DFT results

PBEsol predicts that the Sb(Ni) defect in Ni (space group Fm3̄m, No. 225) (substituted fraction x = 1/27) (remark: doubtful) has a substitution energy E_sub of -0.31 eV.
SCAN gives the Sn(Al) defect in AlCoCuNi (space group F4̄3m, No. 216) (substituted fraction x = 1/8) (remark: doubtful: it includes the strain energy of another functional's geometry) a substitution energy E_sub of 1.47 eV.
r2SCAN predicts that the Cd(In) defect in CIn₂La₆ (space group Fm3̄m, No. 225) (substituted fraction x = 1/8) has a substitution energy E_sub of 0.98 eV.
PBEsol gives the Ni(Ir) defect in CaIr₂Si₂Sr (space group P4mm, No. 99) (substituted fraction x = 1/8) a substitution energy E_sub of 0.77 eV.
r²SCAN+D3(BJ) gives the Ca(Mg) defect in Ga₂MgTe₄ (space group I4̄, No. 82) (substituted fraction x = 1/5) a substitution energy E_sub of -0.88 eV.
PET-OMat-S (machine-learned potential) gives the Zn(Ni) defect in CoNiPd₂ (space group Cmmm, No. 65) (substituted fraction x = 1/8) a substitution energy E_sub of -0.97 eV.
SOGGA11 gives the Ge(Ga) defect (site 3 of 5) in As₄Ga₅InSb₂ (space group Pmm2, No. 25) (substituted fraction x = 1/10) a substitution energy E_sub of 1.02 eV.
PET-OMat-S (machine-learned potential) predicts that the Li(Mg) defect (site 1 of 2) in FeMg₂Rh₄Zr (space group P4/mmm, No. 123) (substituted fraction x = 1/8) has a substitution energy E_sub of 0.57 eV.
r2SCAN predicts that a Na substitutional on Sc in CrB-type scandium monosilicide (space group Cmcm) (1 in 14) has a substitution energy E_sub of 2.40 eV.
r²SCAN+rVV10 gives the S(O) defect in 3R-CuInO₂ (substituted fraction x = 1/14) a substitution energy E_sub of 2.40 eV.
PBEsol predicts that the Te(W) defect in Ba₃O₉W₂ (space group R3̄c, No. 167) (substituted fraction x = 1/4) has a substitution energy E_sub of 4.95 eV.
GAM predicts that Ir substituting for Rh in Hf3Rh2In3 (space group P-62m) (1 in 6) has a substitution energy E_sub of 0.03 eV.
PBEsol predicts that Te substituting for Sn in rock-salt SnSe (space group Fm-3m) (1 in 16) (remark: doubtful) has a substitution energy E_sub of 1.33 eV.
r2SCAN predicts that the In(Ga) defect (next to 4 N) in Ga₂NP (space group R3m, No. 160) (substituted fraction x = 1/16) has a substitution energy E_sub of 0.31 eV.
HSE06 predicts that Pb substituting for Sn in Cd2SnSiAs4 (space group I-4) (1 in 4) (remark: doubtful: it includes the strain energy of another functional's geometry) has a substitution energy E_sub of 0.65 eV.
HSE06 predicts that Cu substituting for Zn (site 2 of 2) in HZn2BO4 (space group P21) (1 in 8) has a substitution energy E_sub of 2.13 eV.
HSE06 predicts that the Bi(Hf) defect in GeHf₂ (space group I4/mcm, No. 140) (substituted fraction x = 1/16) (remark: doubtful: it includes the strain energy of another functional's geometry) has a substitution energy E_sub of 2.65 eV.
r²SCAN+rVV10 predicts that the Si(As) defect (next to 3 Al and 1 Ga) in Al₅As₃GaSb₃ (space group P3m1, No. 156) (substituted fraction x = 1/12) (remark: doubtful: it includes the strain energy of another functional's geometry) has a substitution energy E_sub of 1.75 eV.
N12 gives the Hf(Au) defect in Au₃Cu (space group Pm3̄m, No. 221) (substituted fraction x = 1/24) (remark: doubtful: it includes the strain energy of another functional's geometry) a substitution energy E_sub of -0.93 eV.
HSE06 gives the Zn(Ga) defect (5-fold site) in Fr₂Ga₃ (space group Fmmm, No. 69) (substituted fraction x = 1/18) (remark: doubtful: it includes the strain energy of another functional's geometry) a substitution energy E_sub of 0.42 eV.
r2SCAN predicts that the Co(Pd) defect in CaGa₄NiPd₂ (space group R3̄m, No. 166) (substituted fraction x = 1/8) has a substitution energy E_sub of 1.01 eV.
HSE06 gives the N(P) defect in O₈PVY₂ (space group I4̄m2, No. 119) (substituted fraction x = 1/4) (remark: doubtful: it includes the strain energy of another functional's geometry) a substitution energy E_sub of 10.59 eV.
PBEsol predicts that Pd substituting for Rh in Y3IrRhPtZn3 (space group P3) (1 in 6) has a substitution energy E_sub of -0.26 eV.
r2SCAN gives the Sb(Ag) defect in AgTi₂ (space group I4/mmm, No. 139) (substituted fraction x = 1/9) a substitution energy E_sub of -0.71 eV.